According to rev-vdW-DF2 on r2SCAN+rVV10 geometries, the reaction Si-O + HCl → Si-Cl + H-O of one molecule with one Si-O bond in SiO2 glass (breaking one 1.63 Å bond, chosen for its low saddle-point energy, between an attacked Si with 4 O ligands and a leaving O linking 2 Si at an angle of 122°) (remark: barely checked against measurements; a learned potential made the glass; probably about 0.2 eV too low, to judge by coupled cluster on molecules; the highest of 2 saddles) has a transition-state energy (relative to the free gas and the empty glass) of 0.71 eV and an activation barrier (from the molecule's lowest state beside the bond) of 1.16 eV.
At the PBEsol on rescaled r2SCAN geometries level, the Ru_Cu + C_i defect complex in copper (Cu) (Fm-3m, cubic) (cell with 108 lattice sites, defect–defect distance 4.08 Å, 1 bridging host atom, C 6-fold coordinated to Cu) (remark: not checked against measurements; may not be converged with the k-mesh) shows a binding energy (positive if they attract) of 0.017 eV.
According to DD-RSH-CAM, As on Ca's site in CaF2 (Fm-3m) (remark: a charge may not be stable; the host's gap may be too wide) has a transition level above valence band (+1/0) of 8.78 eV, a transition level below conduction band (+1/0) of 4.56 eV, a transition level above valence band (0/-1) of 8.88 eV and a transition level below conduction band (0/-1) of 4.47 eV.
According to HSE06 on r2SCAN geometries, an In atom (neighbours O at 2.09, 2.10, 2.11, 2.12 and 2.15 Å; nearest metal Zn at 2.97 Å; 4.78 Å from the defect) at an O vacancy (charge +1; the missing O was bonded to 1 In and 2 Zn; nearest metals In at 1.9 Å, Zn at 2.4 Å, Zn at 2.7 Å, Ga at 3.2 Å and Ga at 3.4 Å) in low-density a-InGaZnO4 (ρ = 4.75 g/cm³) (remark: not checked against measurements; a learned potential made the glass; this method's Ga and In couplings were 30 to 70% too small in two measured radicals; the isotropic part lacks core polarization; this form is never the stable one in HSE06) has an isotropic ¹¹⁵In hyperfine coupling of 149 MHz, a principal ¹¹⁵In hyperfine value (smallest in size) of 148 MHz, a principal ¹¹⁵In hyperfine value (middle in size) of 148 MHz and a principal ¹¹⁵In hyperfine value (largest in size) of 151 MHz.
At the ωB97M-V//ωB97X-D3(BJ) level, gaseous W(OMe) (name: methoxotungsten) shows a W 6s share of the extra electron's orbital in the relaxed anion of 81 %, a W 5d share of the extra electron's orbital in the relaxed anion of 5 %, a share of the extra electron's orbital in the relaxed anion that lies outside the free atoms' occupied shells of 12 % and a root-mean-square radius of the extra electron's orbital in the relaxed anion of 2.4 Å.
At the r2SCAN meta-GGA level, an O atom (bonded to 4 In; 3.80 Å from the defect) at an O vacancy holding one H (charge -1; as H on metal; the missing O was bonded to 3 In and 1 Zn; nearest metals In at 1.9 Å, In at 2.2 Å, In at 2.2 Å, In at 2.4 Å and Zn at 2.9 Å) in amorphous In-Ga-Zn oxide (In:Ga:Zn = 4:2:3) (remark: not checked against measurements; a learned potential made the glass; it may ionize in a larger cell; metals trap two of the electrons, and in HSE06 such forms are almost never as stable as charge +1; without the cell's charged background, about 0.2 eV higher per unit of positive charge; with the core hole its sign may differ) shows an initial-state O 1s binding-energy shift (relative to its element's mean in the defect-free film) of 0.19 eV and an initial-state O 1s binding-energy shift (relative to the same atom without the defect) of -0.41 eV.
According to r2SCAN meta-GGA, a Ga atom (bonded to 5 O; 3.90 Å from the defect) at an O vacancy (charge +2; the missing O was bonded to 1 In and 2 Ga; nearest metals In at 2.2 Å, Ga at 2.2 Å, Ga at 2.3 Å, In at 3.4 Å and Zn at 3.4 Å) in amorphous In-Ga-Zn oxide (In:Ga:Zn = 2:3:1) (remark: such values missed their lab check; a learned potential made the glass) has a quadrupole coupling C_Q of ⁷¹Ga of 19.6 MHz and a field-gradient asymmetry η of 0.19.
According to HSE06 hybrid DFT, a substitutional Ta impurity at the Si site (Ta_Si) in β-silicon nitride (charge 0, spin 1/2, about Cs symmetry, nucleus: Si with 4 N at 1.73 to 1.74 Å, 4.59 Å from the atom with the most spin) has a net spin on the atom (in its Voronoi cell) of 0.006 electrons, a net s spin on the atom (in its PAW sphere) of 0.002 electrons, a net p spin on the atom (in its PAW sphere) of 0.003 electrons and a net d spin on the atom (in its PAW sphere) of 0.001 electrons.
At the RPBE//r2SCAN+rVV10 level, the reaction Sn* + 4 F* + Si(CH3)3(OCH3)(g) → Sn vacancy + SnF3(OCH3)(g) + SiF(CH3)3(g) at a top Sn atom (originally bonded to 6 F) on (001) surface of SnF4 (A = 1.65 nm² per surface cell) (remark: r2SCAN+rVV10 missed its lab check on which materials etch) shows an overall reaction energy per atom removed of 1.11 eV.
At the transition-state theory on ωB97M-V//r2SCAN+rVV10 level, the reaction SiH2Cl2(g) → SiHCl2* + H* (dissociative adsorption; SiHCl2 goes to the C atom and H to the Si atom) at two bonded surface atoms (bare Si and bare C) on otherwise H-saturated 4H-SiC(11-20) (lateral cell area of 1.07 nm²) (remark: r2SCAN+rVV10 missed its lab check on barriers) shows a log10 of the rate of crossing the barrier in s⁻¹ (from the gas at 1 Torr, per free site, 1100 °C) of 2.4, a log10 of the rate of crossing the barrier in s⁻¹ (from the gas at 1 Torr, per free site, 1350 °C) of 2.3, a log10 of the rate of crossing the barrier in s⁻¹ (from the gas at 1 Torr, per free site, 1600 °C) of 2.2, a log10 of the rate constant of crossing the barrier in s⁻¹ (from the adsorbed state, 1100 °C) of 11.4, a log10 of the rate constant of crossing the barrier in s⁻¹ (from the adsorbed state, 1350 °C) of 11.5 and a log10 of the rate constant of crossing the barrier in s⁻¹ (from the adsorbed state, 1600 °C) of 11.6.
According to LC-ωPBE-D3(BJ)/SMD//B3LYP-D4, HF-mediated Si–N bond scission in the SiCN model cluster Si(NH2)3-N(CH3)SiH3 in water (3 additional explicit H₂O, etchant at 1 mol L⁻¹, associative reaction path) (remark: this method missed its lab check) has a Gibbs energy of the fourth transition state relative to the separated reactants (Si-N breaks, 25 °C) of -5.3 kJ/mol and a Gibbs energy of the product complex relative to the separated reactants (25 °C) of -85.0 kJ/mol.
At the PBE0-D3(BJ)//ωB97X-D3(BJ) level, the gas-phase ion-pair formation e⁻ + PCl2Br → PCl2⁺ + Br⁻ + e⁻ (remark: not checked against measurements) shows a thermochemical threshold energy at 0 K of 8.05 eV.
At the r2SCAN+rVV10//rev-vdW-DF2 level, the reaction Ta(CH3CH(CH2)CH3)I4* → Ta(CH3C(CH2)CH3)I4* + H* on Al-terminated Al3Ta(110) (remark: the same calculation in rev-vdW-DF2 missed its lab check) shows an activation barrier from the adsorbed reactant of 1.28 eV.
At the r2SCAN+rVV10 level, one nitrogen atom on suspended graphene containing a single carbon vacancy (remark: r2SCAN+rVV10 missed the one such barrier measured; the atom falls into the opening, which then holds it; a hop in from further out wasn't calculated; leaving the opening costs more) shows a barrier to pass through the sheet from where it lands of 0.00 eV.
At the r2SCAN+rVV10 with PBEsol's Born charges and ε∞ level, rutile TiO2 with 2 Te for Ti in 8 formula units (one quasi-random cell, stress-free, space group Cm, the ideal rutile cell's axes a ≤ b, single domain at 0 K and fixed strain) (remark: this method missed its lab check; a very soft mode makes the permittivity uncertain along one axis; the cell is polar, so this may be a frozen ferroelectric's response; undoped rutile TiO2 comes out much too soft) shows a lowest principal static permittivity of 82.4, a middle principal static permittivity of 235 and a highest principal static permittivity of 630.
According to r2SCAN meta-GGA, a Zn atom (bonded to 4 O; 3.29 Å from the defect) at an O vacancy holding one H (charge +1; as H on metal; the missing O was bonded to 1 Ga and 3 Zn; nearest metals Ga at 1.7 Å, Zn at 2.1 Å, Zn at 2.4 Å, Zn at 2.8 Å and Zn at 3.3 Å) in amorphous mixed oxide of indium, gallium and zinc in the atomic proportions 1:3:6 (remark: such values missed their lab check; a learned potential made the glass) has a quadrupole coupling C_Q of ⁶⁷Zn of 34.3 MHz and a field-gradient asymmetry η of 0.72.